Calculated properties

Formula, System, Theory, Remark, "log10 of the surface reaction rate constant relative to the adsorbed state, k in s⁻¹, T = 400 °C"
(101) surface of α-cristobalite SiO₂ with 4.9 single Si-OH groups per nm², "reaction O-[C3H9Si]* + MoO2Cl2 → O-MoOCl2(O[C3H9Si])* at a full inhibitor layer of (dimethylamino)trimethylsilane (bound by SiMe3(NMe2) + H* → SiC3H9* + C2H7N; 2.5 per nm²), less one molecule per cell,, in-plane cell area 1.63 nm², pressure of the gas 10 Pa", transition-state theory on ωB97M-V//r2SCAN+rVV10, not checked against measurements; with estimated vibrations, -3.7